Computed values

r2SCAN meta-GGA predicts that a Si substitutional on Al (SiAl) in B2 cobalt aluminide (Pm-3m) (on 1 of 16 sublattice sites) has a substitution energy E_sub of 0.2 eV. HSE06 hybrid DFT predicts that a (100)-oriented B2NP surface (Pmn2_1) (12.9-Å-thick slab) has a mean nearest-neighbour (NN) spacing of 1.635 Å, a vertical distance between the film's topmost and bottommost nuclei of 12.16 Å and a minimum interatomic distance of 1.433 Å. DFT (PBEsol) gives Pt4CuAl7 (R3m) a density of electronic states g(E) within roughly 0.4 eV on either side of the Fermi level of 0.389 states/eV per atom. DFT (PBEsol) gives Cs2HfBr2Cl3I (Fmm2) (remark: doubtful) an average electron effective mass of 1.36 mₑ. DFT-LDA predicts that In2SSe2 (C2/m) has a volume of 26 Å^3/atom. HSE06 hybrid DFT predicts that a Se substitutional on Te (SeTe) (site 5 of 6) in Mg2Cd5STe6 (Cm) (on 1 of 12 sublattice sites) has a computed largest spacing between adjacent energy levels near the Fermi level of 1.671 eV and a computed gap between the highest occupied and lowest unoccupied levels of 1.671 eV. SevenNet-l3i5 (machine-learned potential) gives Mg2AgGaSe3S (Cm) a G_VRH of 16.11 GPa, an E_VRH of 43.47 GPa, a highest zone-center phonon frequency of the computed cell of 318.1 cm-1, an energy relative to the composition-weighted average of Mg2AgGaS4 and Mg2AgGaSe4 in their I-42m forms of 2.637 meV atom⁻¹, a ν (Hill average) of 0.349 and a polycrystalline longitudinal sound velocity of 4.147 km s⁻¹. HSE06 hybrid DFT gives a (010)-oriented FeIr5 surface (Cm) (5.4-Å-thick slab) a density of electronic states g(E) within roughly 0.2 eV on either side of the Fermi level of 0.581 states/eV per atom, a spin polarization near the Fermi level of -10.88 % and a largest on-site spin moment of 3.656 μ_B. optB86b-vdW predicts that Co2Sn3 (P6_3/mmc) has a density of electronic states g(E) within roughly 0.2 eV on either side of the Fermi level of 0.738 states/eV per atom. r2SCAN meta-GGA gives a (001)-oriented PtSbTe surface (P2_13) (13.1-Å-thick slab) a vacuum work function of 4.7 eV. HSE06 hybrid DFT predicts that a (101)-oriented CoPt4Ni surface (P4/mmm) (10.5-Å-thick slab) has a computed band-gap energy of 0.0 eV. DFT (PBEsol) gives Zr3RuRh2 (P-3m1) a density of electronic states g(E) within roughly 0.2 eV on either side of the Fermi level of 0.868 states/eV per atom.